Simulation summary

- Mg-Ta co-doped m-HfO2 (P21/c), 3.12 cat% Mg and 6.25 cat% Ta, stress-free, Hf29Ta2MgO64 SQS supercell, one configuration: r2SCAN+rVV10 average Z*_Born(Ta) 6.17 e, average Z*_Born(Hf) 5.15 e, average Z*_Born(Mg) 2.38 e, average Z*_Born(O) -2.56 e